{"formula": "La–Y co-doped polar o-phase Hf₀.₅Zr₀.₅O₂ (Pca2_1) with La on 6.25% and Y on 6.25% of cation sites, compensated by vacancies on 3.12% of O sites", "case": "zero pressure, single Hf₁₄Zr₁₄La₂Y₂O₆₂ SQS realization, uniform (no nucleation or domain walls) switching via Pbcm with through-plane O displacement past the cations", "xc": "DFT (PBEsol)", "remark": "the same calculation in r2SCAN+rVV10 missed its lab check; real films switch at far lower fields", "ideal coercive field from the steepest point of the switching energy profile, forward [MV/cm]": 17.8, "backward intrinsic coercive field (maximum-slope estimate from the switching path) [MV/cm]": 29.3}
{"formula": "wurtzite AlN alloyed with Gd at 16.7% of the cation sites", "case": "0% biaxially strained (0001) film, disorder represented by a single Al₄₀Gd₈N₄₈ SQS, concerted polarization flip through the flat-layered hexagonal structure", "xc": "DFT (PBEsol)", "remark": "the same calculation in r2SCAN+rVV10 missed its lab check; real films switch at far lower fields", "ideal coercive field from the steepest point of the switching energy profile, forward [MV/cm]": 32.5, "backward intrinsic coercive field (maximum-slope estimate from the switching path) [MV/cm]": 31.8}
{"formula": "polar orthorhombic (Pca21) Hf0.5Zr0.5O2 with Gd on 6.25% of the cation sites and compensating vacancies on 1.56% of the O sites", "case": "(111) film at +3% biaxial strain, one quasi-random Hf15Zr15Gd2O63 cell, uniform polarization reversal through the tetragonal structure", "xc": "r2SCAN+rVV10", "remark": "this method missed its lab check; real films switch at far lower fields", "ideal coercive field from the steepest point of the switching energy profile, forward [MV/cm]": 11.0, "backward intrinsic coercive field (maximum-slope estimate from the switching path) [MV/cm]": 2.6}
{"formula": "HfO₂, polar orthorhombic phase (Pca21)", "case": "(111) film, biaxial strain ε = +3%, uniform switching, tetragonal pathway", "xc": "DFT-LDA", "remark": "the same calculation in r2SCAN+rVV10 missed its lab check; the tetragonal structure is no minimum here, so the path may pass by others; real films switch at far lower fields", "ideal coercive field from the steepest point of the switching energy profile, forward [MV/cm]": 10.1, "backward intrinsic coercive field (maximum-slope estimate from the switching path) [MV/cm]": 10.3}
{"formula": "wurtzite GaN alloyed with Sc at 41.7% of the cation sites", "case": "0% biaxially strained (0001) film, disorder represented by a single Ga₂₈Sc₂₀N₄₈ SQS, concerted polarization flip through the flat-layered hexagonal structure", "xc": "r2SCAN+rVV10", "remark": "this method missed its lab check; real films switch at far lower fields", "ideal coercive field from the steepest point of the switching energy profile, forward [MV/cm]": 21.1, "backward intrinsic coercive field (maximum-slope estimate from the switching path) [MV/cm]": 21.1}
{"formula": "Si-doped polar orthorhombic (Pca2_1) ZrO₂ with Si on 6.25% of the cation sites and uncompensated vacancies on 1.56% of the O sites", "case": "zero pressure, single Zr₃₀Si₂O₆₃ SQS realization, uniform (no nucleation or domain walls) switching via Pbcm with through-plane O displacement past the cations", "xc": "r2SCAN+rVV10", "remark": "this method missed its lab check; real films switch at far lower fields", "ideal coercive field from the steepest point of the switching energy profile, forward [MV/cm]": 30.3, "backward intrinsic coercive field (maximum-slope estimate from the switching path) [MV/cm]": 17.2}
{"formula": "Hf₀.₅Zr₀.₅O₂ (polar orthorhombic Pca2₁) doped with Sc on 6.25% of the cation sublattice and charge-balanced by vacancies on 1.56% of O sites", "case": "biaxially strained (+2%) (111) film, single Hf₁₅Zr₁₅Sc₂O₆₃ SQS, coherent polarization reversal through the tetragonal structure", "xc": "DFT-LDA", "remark": "the same calculation in r2SCAN+rVV10 missed its lab check; real films switch at far lower fields", "ideal coercive field from the steepest point of the switching energy profile, forward [MV/cm]": 8.6, "backward intrinsic coercive field (maximum-slope estimate from the switching path) [MV/cm]": 8.8}
{"formula": "FE-phase HfO₂ (Pca21) with [La] = 6.25% of cation sites, compensating [V_O] = 1.56% of O sites and the dopants filling consecutive cation c-planes one by one", "case": "stress: 0, cell: Hf₃₀La₂O₆₃, polarization switching: homogeneous, path: via tetragonal", "xc": "DFT (r2SCAN)", "remark": "the same calculation in r2SCAN+rVV10 missed its lab check; the tetragonal structure is distorted; real films switch at far lower fields", "ideal coercive field from the steepest point of the switching energy profile, forward [MV/cm]": 19.2, "backward intrinsic coercive field (maximum-slope estimate from the switching path) [MV/cm]": 8.5}
{"formula": "polar orthorhombic (Pca21) Hf0.5Zr0.5O2 with Ca on 3.12% of the cation sites and compensating vacancies on 1.56% of the O sites", "case": "(111) film at -1% biaxial strain, one quasi-random Zr16Hf15CaO63 cell, uniform polarization reversal with oxygen crossing the cation planes, through Pbcm", "xc": "r2SCAN+rVV10", "remark": "this method missed its lab check; real films switch at far lower fields", "ideal coercive field from the steepest point of the switching energy profile, forward [MV/cm]": 15.9, "backward intrinsic coercive field (maximum-slope estimate from the switching path) [MV/cm]": 16.3}
{"formula": "polar o-ZrO₂ with 6.25% of the cations replaced by Ge", "case": "biaxially strained (+1%) (111) film, single Zr₃₀Ge₂O₆₄ SQS, coherent polarization reversal through the tetragonal structure", "xc": "DFT-LDA", "remark": "the same calculation in r2SCAN+rVV10 missed its lab check; real films switch at far lower fields", "ideal coercive field from the steepest point of the switching energy profile, forward [MV/cm]": 11.0, "backward intrinsic coercive field (maximum-slope estimate from the switching path) [MV/cm]": 8.5}
{"formula": "orthorhombic Pca2_1 HfO₂:Ca (3.12% of cation sites) with compensating vacancies on 1.56% and additional uncompensated vacancies on 1.56% of the O sites", "case": "mechanically free, single SQS configuration Hf₃₁CaO₆₂, uniform polarization flip, spacer layers turn polar and polar layers turn into spacers", "xc": "DFT (r2SCAN)", "remark": "the same calculation in r2SCAN+rVV10 missed its lab check; real films switch at far lower fields", "ideal coercive field from the steepest point of the switching energy profile, forward [MV/cm]": 15.2, "backward intrinsic coercive field (maximum-slope estimate from the switching path) [MV/cm]": 11.6}
{"formula": "wurtzite AlN with Cr on 4.17% of the cation sites", "case": "stress-free, one quasi-random Al46Cr2N48 cell, uniform polarization reversal through the layered hexagonal structure", "xc": "r2SCAN+rVV10", "remark": "this method missed its lab check; real films switch at far lower fields", "ideal coercive field from the steepest point of the switching energy profile, forward [MV/cm]": 27.8, "backward intrinsic coercive field (maximum-slope estimate from the switching path) [MV/cm]": 27.6}